Calculated properties

DFT (r2SCAN) predicts that Al substituting for Ge in a sheet of GeO (6.25% Al) (remark: doubtful) has an ionization potential of 4.57 eV.
hybrid DFT (HSE06) predicts that the (100) surface of LaRuPdSi2 in I-4m2 (6.2 Å film) has a calculated band gap of 0.00 eV.
WC predicts that the (11-20) surface of Ba2H3I in P-3m1 (8.9 Å film) (remark: doubtful: it includes the strain energy of another functional's geometry) has a surface energy of 0.39 J/m².
DFT (r2SCAN) gives a Si substitutional on Ge (SiGe) in wurtzite-stannite Cu2ZnGeS4 in Pmn21 (1 in 4) a lattice constant a of 7.389 Å, a lattice constant b of 6.464 Å, a lattice constant c of 6.157 Å, a mean distance from the doped site to its 4 nearest neighbours of 2.154 Å and a change in volume per atom of -0.814 %.
DFT (PBEsol) predicts that a neutral Yb vacancy (VYb) in cubic Laves phase YbFe2 in Fd-3m (24-atom cell) (remark: doubtful) has a density of states within about 0.4 eV of the Fermi level of 3.071 states/eV per atom.
hybrid DFT (HSE06) predicts that a Pb substitutional on Mo (PbMo) in Mo2C in P-31m (1 in 18) has a density of states within about 0.4 eV of the Fermi level of 0.441 states/eV per atom.
optPBE-vdW predicts that V4SbSe8 in F-43m (remark: doubtful: it includes the strain energy of another functional's geometry) has a formation energy of -0.60 eV per atom.
DFT (r2SCAN) gives Ga substituting for Si in BaSiP2O8 in C2/m (1 in 4) a calculated widest gap near the Fermi level of 6.151 eV and a calculated gap between filled and empty levels of 0.000 eV.
DFT (r2SCAN) predicts that Te substituting for S (site 2 of 2) in Zn3SSe2 in P3m1 (1 in 8) has a lattice constant a of 3.958 Å, a lattice constant c of 19.50 Å, a mean distance from the doped site to its 4 nearest neighbours of 2.577 Å and a change in volume per atom of 1.648 %.
PET-MAD-S 1.6 (machine-learned potential) predicts that Sr3LaAg2Zn2 in Cm has a formation energy of -0.26 eV per atom.
hybrid DFT (HSE06) gives a Cu substitutional on Ti (CuTi) (6-fold site) in Ti4AlN3 in P63/mmc (12.5% Cu) a calculated gap between filled and empty levels of 0.000 eV.
DFT-LDA gives Ga4Se3S in Pmc21 (remark: doubtful: it includes the strain energy of another functional's geometry) a formation energy of -0.58 eV per atom.